crystal & symmetry & case & functional & remark & surface energy [J/m2] & lab value \\
\hline
RuIr & Pmmn & (001) surface, 9.5 Å film & MACE-MPA-0 (machine-learned potential) & - & 3.5 & - \\
Cu2GaAlO4 & P-3m1 & (10-10) surface, 7.6 Å film & DFT-LDA & - & 1.1 & - \\
HfVN2 & Pmmn & (001) surface, 10.2 Å film & GGA-PBE & - & 2.3 & - \\
tetragonal BaMn$_{2}$Sb$_{2}$(101) slab & No. 139 & 4.2 Å film & GGA-PBE & not the ground state; doubtful: it includes the strain energy of another functional's geometry & 0.6 & - \\
ScTlS2 & P63/mmc & (11-20) surface, 3.8 Å film & GGA-PBE & - & 0.3 & - \\
rock-salt tantalum carbide(110) slab & - & 14.1 Å film & r²SCAN+D3(BJ) & - & 3.9 & TaC (phase not stated): mean surface energy = 1.29 J/m² (1373 K) \\
trigonal InGaN$_{2}$(11-20) slab & No. 156 & 6.7 Å film & DFT-LDA & doubtful: it includes the strain energy of another functional's geometry & 1.5 & - \\
wurtzite ZnSe & P63mc & (10-10) surface, 10.5 Å film & DFT-LDA & doubtful: it includes the strain energy of another functional's geometry & 0.5 & ZnSe (F-43m): surface energy = 0.6 J/m² ((110) face, fracture energy, fracture experiments) \\
YLuN2 & P4/mmm & (110) surface, 9.5 Å film & PET-OMat-S (machine-learned potential) & - & 1.1 & - \\
trigonal HfW$_{5}$N$_{6}$(10-10) slab & No. 162 & 4.3 Å film & SevenNet-l3i5 (machine-learned potential) & - & 1.9 & - \\
α-lead dioxide(100) slab & No. 60 & 5.1 Å film & GGA-PBE & doubtful: it includes the strain energy of another functional's geometry & 1.2 & - \\
rhombohedral NaSnS$_{2}$(11-20) slab & No. 166 & 7.7 Å film & SevenNet-l3i5 (machine-learned potential) & - & 0.1 & - \\
MnP-type iridium monosilicide(001) slab & No. 62 & 12.5 Å film & MACE-MPA-0 (machine-learned potential) & - & 2.1 & - \\
rutile titanium dioxide(100) slab & No. 136 & 4.6 Å film & GGA-PBE & doubtful: it includes the strain energy of another functional's geometry & 0.6 & TiO2 (rutile, P42/mnm): mean surface energy = 2.2 J/m² (surface enthalpy) \\
rhombohedral indium sulfide(0001) slab & No. 167 & 6.0 Å film & PET-OMAD-S (machine-learned potential) & - & 0.3 & - \\
monoclinic PdNiSi$_{2}$(100) slab & No. 4 & 4.5 Å film & DFT-LDA & - & 1.2 & - \\
monoclinic Ag$_{2}$Cu$_{3}$Al$_{5}$(010) slab & No. 12 & 8.3 Å film & GGA-PBEsol & - & 1.3 & - \\
orthorhombic tridymite (silica) & No. 20 & (110) surface plane, 4.4 Å film & MACE-MPA-0+D3(BJ) (machine-learned potential) & - & 0.7 & SiO2 (phase not stated): mean surface energy = 0.307 J/m² (silica) \\
tetragonal Pb$_{4}$SSe$_{3}$(110) slab & No. 123 & 9.1 Å film & GGA-PBEsol & - & 0.3 & - \\
fct CoPt(110) slab & - & 9.4 Å film & GGA-PBEsol & - & 2.6 & - \\
Cu2SnBi & P-6m2 & (11-20) surface, 4.2 Å film & MS2 & doubtful: it includes the strain energy of another functional's geometry & 0.8 & - \\
orthorhombic dicalcium stannide(001) slab & No. 62 & 9.6 Å film & rev-vdW-DF2 & doubtful: it includes the strain energy of another functional's geometry & 1.0 & - \\
orthorhombic La$_{2}$SnS$_{5}$(100) slab & No. 55 & 11.9 Å film & GGA-PBE & - & 0.3 & - \\
hcp copper(0001) slab & - & 19.1 Å film & PBE+D3(BJ) & - & 2.2 & Cu (Fm-3m): mean surface energy = 1.67 J/m² (solid-vapour, used for boundary data at 1065 C) \\
trigonal InGaAlP$_{3}$(11-20) slab & No. 156 & 7.9 Å film & PET-OMat-S (machine-learned potential) & - & 0.7 & - \\
trigonal Si$_{3}$CGe$_{2}$(11-20) slab & No. 156 & 5.4 Å film & PET-MAD-S 1.6 (machine-learned potential) & - & 0.9 & - \\
hexagonal FeGe & P6/mmm & (10-10) surface, 10.0 Å film & GGA-PBE & - & 1.4 & - \\
SrCaPCl & P4/mmm & (110) surface, 9.1 Å film & rSCAN & doubtful: it includes the strain energy of another functional's geometry & 0.3 & - \\
Sr2ZrTiO6 & I4/m & (100) surface, 11.4 Å film & rigid-ion Morse (force field) & - & 1.7 & - \\
LaSO & Cmce & (110) surface, 13.4 Å film & GGA-PBE & doubtful: it includes the strain energy of another functional's geometry & 0.9 & - \\
stumpflite (PtSb) & - & (10-10) surface plane, 3.7 Å film & PET-OMAD-S (machine-learned potential) & - & 0.7 & - \\
rhombohedral TaCu(11-20) slab & No. 166 & 8.4 Å film & ADP (force field) & - & 2.2 & - \\